Computed values

crystal, space group, system, method, result
indium gallium aluminum antimonide (In2GaAl3Sb6), "Pm, #6", "germanium dopant on an antimony site (site 4 of 6), 1-in-24 replacement", DFT-r2SCAN, lattice parameter a 7.691 Å; b-axis length 4.428 Å; c-axis length 10.87 Å; average of the 4 shortest interatomic distances from the doping site 2.511 Å; relative change in mean atomic volume -0.908 %
inverse spinel copper(II) gallate, "Imma, #74", "aluminum dopant on a gallium site (4-fold site), 1-in-8 replacement", DFT-r2SCAN, lattice parameter a 5.659 Å; b-axis length 5.768 Å; c-axis length 8.675 Å; average of the 4 shortest interatomic distances from the doping site 1.809 Å; relative change in mean atomic volume -0.934 %
Ru3NiAl4 intermetallic, "Pmmm, #47", "cobalt dopant on a nickel site, with 25% cobalt", DFT-r2SCAN, lattice parameter a 2.999 Å; b-axis length 4.144 Å; c-axis length 8.303 Å; average of the 14 shortest interatomic distances from the doping site 2.702 Å; relative change in mean atomic volume -0.131 %
YCuIn5 intermetallic, "P4/mmm, #123", -, DFT-r2SCAN, lattice parameter a 4.676 Å; c-axis length 7.410 Å
gold tin antimonide (Au3Sn2Sb2), "C2/m, #12", -, DFT-r2SCAN, lattice parameter a 12.89 Å; b-axis length 4.409 Å; c-axis length 7.215 Å
V2CoGa, P4/mmm, -, DFT-r2SCAN, lattice parameter a 3.551 Å; c-axis length 3.940 Å
TiPd12Sn3, P4/mmm, -, DFT-r2SCAN, lattice parameter a 3.977 Å; c-axis length 15.88 Å
vanadium gallium carbide (V2GaC), "P6_3/mmc, #194", "molybdenum dopant on a vanadium site, 1-in-16 replacement", DFT-r2SCAN, lattice parameter a 2.928 Å; c-axis length 12.79 Å; average of the 3 shortest interatomic distances from the doping site 2.090 Å; relative change in mean atomic volume 0.837 %
stannite Cu2ZnGeSe4, I-42m, "Pd substituting for Cu, 1 in 8", DFT-r2SCAN, lattice parameter a 5.573 Å; c-axis length 11.32 Å; average of the 4 shortest interatomic distances from the doping site 2.473 Å; relative change in mean atomic volume 0.837 %
hexagonal digallium trisulfide, -, "germanium dopant on a gallium site (site 2 of 2), 1-in-12 replacement", DFT-r2SCAN, lattice parameter a 6.486 Å; c-axis length 18.26 Å; average of the 4 shortest interatomic distances from the doping site 2.409 Å; relative change in mean atomic volume 1.172 %
Sc3Zr intermetallic, "P-6m2, #187", -, DFT-r2SCAN, lattice parameter a 3.305 Å; c-axis length 10.35 Å; density ρ 3.835 g/cm³; mean nearest-neighbour distance 3.192 Å; minimum interatomic distance 3.170 Å
TaNb2 intermetallic, "Cmmm, #65", -, DFT-r2SCAN, lattice parameter a 4.673 Å; b-axis length 14.01 Å; c-axis length 3.306 Å; density ρ 11.25 g/cm³; mean nearest-neighbour distance 2.848 Å; minimum interatomic distance 2.838 Å
MgCd6Se3Te4, "R3m, #160", -, DFT-r2SCAN, lattice parameter a 4.500 Å; c-axis length 76.99 Å
MgPd3O6, Cmmm, "Au substituting for Pd (6-fold site), 1 in 12", DFT-r2SCAN, lattice parameter a 7.066 Å; b-axis length 9.896 Å; c-axis length 3.170 Å; average of the 6 shortest interatomic distances from the doping site 2.088 Å; relative change in mean atomic volume 1.131 %
TiMo4 intermetallic, "R-3m, #166", "tantalum dopant on a titanium site, 1-in-7 replacement", DFT-r2SCAN, lattice parameter a 4.453 Å; c-axis length 13.69 Å; average of the 14 shortest interatomic distances from the doping site 2.918 Å; relative change in mean atomic volume 0.408 %
Ca3PtZn3, P-1, "Ag substituting for Pt, 1 in 4", DFT-r2SCAN, lattice parameter a 4.289 Å; b-axis length 5.793 Å; c-axis length 14.54 Å; average of the 4 shortest interatomic distances from the doping site 2.671 Å; relative change in mean atomic volume 0.763 %
silver(II) sulphate, "P-1, #2", "bromine dopant on a sulfur site, 1-in-6 replacement", DFT-r2SCAN, lattice parameter a 4.776 Å; b-axis length 4.794 Å; c-axis length 8.283 Å; average of the 4 shortest interatomic distances from the doping site 1.633 Å; relative change in mean atomic volume 2.939 %
Ba2Zn2GeSn, "P-6m2, #187", "gallium dopant on a tin site, 1-in-4 replacement", DFT-r2SCAN, lattice parameter a 4.528 Å; c-axis length 9.928 Å; average of the 3 shortest interatomic distances from the doping site 2.484 Å; relative change in mean atomic volume -1.175 %
orthorhombic tungsten diphosphide, -, "bismuth dopant on a tungsten site, 1-in-12 replacement", DFT-r2SCAN, lattice parameter a 3.243 Å; b-axis length 11.28 Å; c-axis length 5.039 Å; average of the 7 shortest interatomic distances from the doping site 2.740 Å; relative change in mean atomic volume 3.851 %
VMnCoSi, F-43m, -, DFT-PBEsol, lattice parameter a 5.585 Å; density ρ 7.354 g/cm³; mean nearest-neighbour distance 2.418 Å; minimum interatomic distance 2.418 Å
WPO5, "C2/c, #15", "sulfur dopant on a phosphorus site, 1-in-4 replacement", DFT-r2SCAN, lattice parameter a 7.029 Å; b-axis length 7.984 Å; c-axis length 7.263 Å; average of the 4 shortest interatomic distances from the doping site 1.479 Å; relative change in mean atomic volume 0.665 %
Co4GaGe3, R3, "Pd substituting for Co (next to 6 Co, 1 Ga and 6 Ge), 1 in 16", DFT-PBEsol, lattice parameter a 6.462 Å; c-axis length 8.042 Å; average of the 13 shortest interatomic distances from the doping site 2.678 Å; relative change in mean atomic volume 1.613 %
ZnSn2 intermetallic, "I4/mcm, #140", "magnesium dopant on a zinc site, 1-in-8 replacement", DFT-r2SCAN, lattice parameter a 7.117 Å; c-axis length 5.531 Å; average of the 2 shortest interatomic distances from the doping site 2.910 Å; relative change in mean atomic volume 0.775 %
NiAs-type AuSn, -, "palladium dopant on a tin site, with 6.25% palladium", DFT-r2SCAN, lattice parameter a 4.307 Å; c-axis length 5.654 Å; average of the 6 shortest interatomic distances from the doping site 2.819 Å; relative change in mean atomic volume -1.532 %
strontium gold silicide (SrAuSi), "P-3m1, #164", "calcium dopant on a strontium site, 1-in-18 replacement", DFT-r2SCAN, lattice parameter a 4.268 Å; c-axis length 9.290 Å; average of the 12 shortest interatomic distances from the doping site 3.350 Å; relative change in mean atomic volume -0.563 %
gold indium tin antimonide (Au4In3SnSb4), "Cm, #8", "germanium dopant on an indium site (next to 4 Au, 3 Sb and 3 Sn), 1-in-9 replacement", DFT-r2SCAN, lattice parameter a 8.071 Å; b-axis length 4.653 Å; c-axis length 16.32 Å; average of the 10 shortest interatomic distances from the doping site 3.108 Å; relative change in mean atomic volume -0.501 %
Bi12SnO20, I23, "S substituting for O (3-fold site), 1 in 20", DFT-r2SCAN, lattice parameter a 10.37 Å; average of the 3 shortest interatomic distances from the doping site 2.714 Å; relative change in mean atomic volume 3.023 %
AgCd2InSe4, I-42m, "Hg substituting for Ag, 1 in 4", DFT-r2SCAN, lattice parameter a 6.180 Å; c-axis length 12.11 Å; average of the 4 shortest interatomic distances from the doping site 2.735 Å; relative change in mean atomic volume 1.585 %
potassium lead iridium hydride (KPbIrH6), "P3m1, #156", "tin dopant on an iridium site, with 25% tin", DFT-r2SCAN, lattice parameter a 5.324 Å; c-axis length 5.192 Å; average of the 6 shortest interatomic distances from the doping site 1.888 Å; relative change in mean atomic volume 7.103 %
MoNi5 intermetallic, "P-62m, #189", "tungsten dopant on a molybdenum site, 1-in-6 replacement", DFT-r2SCAN, lattice parameter a 4.364 Å; c-axis length 4.067 Å; average of the 12 shortest interatomic distances from the doping site 2.522 Å; relative change in mean atomic volume 0.041 %
LaCuZnGa2 intermetallic, "I-4m2, #119", "nickel dopant on a copper site, 1-in-5 replacement", DFT-r2SCAN, lattice parameter a 4.296 Å; c-axis length 10.21 Å; average of the 4 shortest interatomic distances from the doping site 2.445 Å; relative change in mean atomic volume -0.463 %
zeta-Cu10Sn3, "P6_3/m, #176", "gold dopant on a copper site (site 1 of 4), 1-in-20 replacement", DFT-r2SCAN, lattice parameter a 7.324 Å; c-axis length 7.897 Å; average of the 6 shortest interatomic distances from the doping site 2.685 Å; relative change in mean atomic volume 1.847 %